{"compound": "La2CuZn", "space_group": "R3m", "method": "vdW-DF", "lowest zone-centre optic mode frequency (negative when imaginary) [1/cm]": 93.30}
{"compound": "TaIrZn", "space_group": "Imm2", "system": "same cell size and shape as TaIrAu", "method": "HSE06 hybrid DFT", "DOS within ~0.2 eV of EF [states/eV per atom]": 0.524, "Fermi-surface average of vF [10⁵ m/s]": 4.699}